Computed values

[r2SCAN] Au₂Ga [P6₃/mmc]: formation energy = 0.0 eV per atom
[LDA (VWN)] HfMnC [P6̄2m]: density of states within about 0.2 eV of the Fermi level = 0.513 states/eV per atom
[r2SCAN+rVV10] Ba₂Al₂O₅ [Immm]: computed smallest direct gap = 2.743 eV
[PBEsol] Sr4SnGeO8 [Cmmm] (remark: doubtful): hole mass (harmonic mean over directions) = 1.393 m_e
[r2SCAN] SrIn2SnO6 [R-3], -0.5% biaxial strain in the (0001) plane (remark: doubtful): hole mass (harmonic mean over directions) = 2.349 m_e
[r2SCAN] CdHgSTe [P3m1], +1.5% biaxial (112̄0) strain at constant perpendicular cell length (remark: without LO-TO splitting): highest zone-center phonon frequency = 224 cm⁻¹
[RPA@r2SCAN] Mo₂W₇ [P3̄m1]: formation energy = 0.0 eV per atom
[PBEsol] nickel digermanide [C2/m]: formation energy = -0.2 eV per atom